Simulation summary

R-3c AlF3(01-12) on I-42d SiO2(001) was studied in r²SCAN+rVV10, where its closest atomic contact across the interface equals 1.67 Å and its dipole-induced potential shift at the interface equals 0.69 eV.

P42/mnm MoO2(100) on Fm-3m Li2Te(110) was studied in r²SCAN+rVV10, where its closest atomic contact across the interface equals 1.82 Å and its dipole-induced potential shift at the interface equals 1.98 eV.

Within r²SCAN+rVV10, P21/m MoTe2(001) on C2/m HgCdO2(100) is found to have a closest atomic contact across the interface of 3.08 Å and a dipole-induced potential shift at the interface of -0.19 eV.

Within r²SCAN+rVV10, Pnma Ru2Si(010) on I-42d CuBS2(101) is found to have a closest atomic contact across the interface of 2.36 Å and a dipole-induced potential shift at the interface of 0.50 eV.

Within r²SCAN+rVV10, tetragonal MoSi₂(001) grown on tetragonal Cu₂ZnSnSe₄(100) is found to have a closest atomic contact across the interface of 2.30 Å and a dipole-induced potential shift at the interface of -0.05 eV.

Within r²SCAN+rVV10, hexagonal Ti₅Si₃(101̄0) grown on orthorhombic Si₂N₂O(110) is found to have a closest atomic contact across the interface of 2.12 Å and a dipole-induced potential shift at the interface of -0.54 eV.

hexagonal PdTe(101̄0) grown on CaFe2O4-type SrY₂O₄(001) was studied in r²SCAN+rVV10, where its closest atomic contact across the interface equals 2.08 Å and its dipole-induced potential shift at the interface equals 1.19 eV.

hexagonal MoC(101̄0) grown on trirutile ZnSb₂O₆(100) was studied in r²SCAN+rVV10, where its closest atomic contact across the interface equals 1.28 Å and its dipole-induced potential shift at the interface equals -1.09 eV.